DFT results

At the r2SCAN level, Sc8GaS4 in I4/m shows a states at the Fermi level per eV per atom of its element (Sc 3d) of 0.62, a states at the Fermi level per eV per atom of its element (Ga 4s) of 0.013, a states at the Fermi level per eV per atom of its element (Ga 4p) of 0.18 and a states at the Fermi level per eV per atom of its element (S 3p) of 0.045.